DFT results

[HSE] LiLuNiGe [F-43m]: electron effective mass m* = 0.41 mₑ
[r²SCAN] C2CdN2Se2 [P21/c] (remark: doubtful): electron effective mass m* = 0.98 mₑ
[HSE] monoclinic K3AsP2 [C2/c], ε = +1.6% along [100], all other strain components zero: electron effective mass m* = 2.07 mₑ
[r²SCAN] orthorhombic K2MnS2 [Ibam]: electron effective mass m* = 3.25 mₑ
[SCAN] tetragonal AgAlGeO4 [I-4], under biaxial strain of -2.4% in the (001) plane: electron effective mass m* = 0.61 mₑ
[r2SCAN+rVV10] Mg3Sn4GeO8 [Pm]: electron effective mass m* = 0.57 mₑ
[r2SCAN+D3(BJ)] orthorhombic Au2GeSe3 [Cmc2_1], under biaxial strain of +0.75% in the (100) plane: electron effective mass m* = 0.34 mₑ
[HSE] monoclinic LiCuGa2Se2S2 [C2]: electron effective mass m* = 0.21 mₑ
[GGA-PBEsol] trigonal K2SrMnV2O8 [P-3m1]: electron effective mass m* = 1.65 mₑ
[r2SCAN+D3(BJ)] tetragonal Ga2Se2Te [I4_1md], under biaxial strain of -0.75% in the (001) plane (remark: doubtful): electron effective mass m* = 0.40 mₑ
[LDA] trigonal InSiO3 [P-31m], -1% axial strain in the [1-100] direction: electron effective mass m* = 0.31 mₑ
[HISS] monoclinic ordered K1.5Rb1.5H2Br [C2]: electron effective mass m* = 0.63 mₑ